First-principles data

| Compound | System | Method | Remark | log₁₀ of the equilibrium fractional surface coverage of the undissociated molecule at 250 °C, reactions excluded |
|---|---|---|---|---|
| bare TiN(100) surface | bis(ethylcyclopentadienyl)ruthenium adsorbed on a full inhibitor layer of phenylphosphonic acid (bound by PhPO3H2 → PC6H6O3* + ½ H2; 4.5 per nm²), less one molecule per cell,, cell footprint 1.78 nm², gas pressure set to 10 Pa | transition-state theory on optB88-vdW//r2SCAN+rVV10 | not checked against measurements; with estimated vibrations | -6.1 |